Computed values

1. MoNiCu (space group P-6m2): PBEsol θ_D from the mean sound velocity 484.0 K
2. Ti₃Ta₂NbCu₃Ru₃ (space group Cmm2): PBEsol θ_D from the mean sound velocity 358.0 K